La6MgZn5 (No. 71)
functional: r²SCAN
resistivity times mean free path along worst axis: 20.2 ×10⁻¹⁶ Ω m²

Cu3In (No. 139)
functional: r²SCAN
resistivity times mean free path along worst axis: 7.74 ×10⁻¹⁶ Ω m²

Y4Al (No. 87)
functional: r²SCAN
resistivity times mean free path along worst axis: 45.4 ×10⁻¹⁶ Ω m²

SrLa4Te6 (No. 63)
functional: r2SCAN+rVV10
resistivity times mean free path along worst axis: 781 ×10⁻¹⁶ Ω m²

SrPtBi (I41md)
functional: r2SCAN+rVV10
resistivity times mean free path along worst axis: 33.7 ×10⁻¹⁶ Ω m²

SrAg6Zn2 (No. 123)
functional: r²SCAN
resistivity times mean free path along worst axis: 19.0 ×10⁻¹⁶ Ω m²

VNiAs (No. 189)
functional: r²SCAN
resistivity times mean free path along worst axis: 55.9 ×10⁻¹⁶ Ω m²

La3Ni8Sn (No. 160)
functional: r²SCAN
resistivity times mean free path along worst axis: 30.5 ×10⁻¹⁶ Ω m²
spin polarisation of current: 8 %

Ca3Mg2Rh (No. 15)
functional: r²SCAN
resistivity times mean free path along worst axis: 23.2 ×10⁻¹⁶ Ω m²

Sm2Pd2Cd (No. 127)
functional: r²SCAN
resistivity times mean free path along worst axis: 16.6 ×10⁻¹⁶ Ω m²

Hf2ZrB6 (No. 191)
functional: r²SCAN
resistivity times mean free path along worst axis: 24.9 ×10⁻¹⁶ Ω m²

Sr2Ir2Cu (No. 71)
functional: r²SCAN
resistivity times mean free path along worst axis: 91.8 ×10⁻¹⁶ Ω m²

CaCo6Sb4 (No. 187)
functional: r²SCAN
resistivity times mean free path along worst axis: 33.6 ×10⁻¹⁶ Ω m²
spin polarisation of current: 73 %

SrEuCu2Sn4 (No. 38)
functional: r²SCAN
resistivity times mean free path along worst axis: 51.3 ×10⁻¹⁶ Ω m²

YMgBi2 (No. 129)
functional: r2SCAN+rVV10
resistivity times mean free path along worst axis: 80.0 ×10⁻¹⁶ Ω m²
spin polarisation of current: -2 %

Ag2Au3Sn2 (No. 2)
functional: r²SCAN
resistivity times mean free path along worst axis: 16.4 ×10⁻¹⁶ Ω m²

YMgZn2 (No. 194)
functional: r²SCAN
resistivity times mean free path along worst axis: 35.8 ×10⁻¹⁶ Ω m²

ZnAm6Si2S14 (No. 143)
functional: r²SCAN
resistivity times mean free path along worst axis: 548 ×10⁻¹⁶ Ω m²
spin polarisation of current: 100 %

YTaCo (No. 129)
functional: r²SCAN
resistivity times mean free path along worst axis: 21.9 ×10⁻¹⁶ Ω m²

Ba2Pd4GaSn3 (No. 115)
functional: r²SCAN
resistivity times mean free path along worst axis: 28.7 ×10⁻¹⁶ Ω m²

Ta7Fe6B8 (No. 175)
functional: r²SCAN
resistivity times mean free path along worst axis: 65.5 ×10⁻¹⁶ Ω m²

SrMgGa2Si (No. 44)
functional: r²SCAN
resistivity times mean free path along worst axis: 39.3 ×10⁻¹⁶ Ω m²

Pd5AuAl (No. 123)
functional: r²SCAN
resistivity times mean free path along worst axis: 15.2 ×10⁻¹⁶ Ω m²

La2Ru7B8 (No. 84)
functional: r²SCAN
resistivity times mean free path along worst axis: 168 ×10⁻¹⁶ Ω m²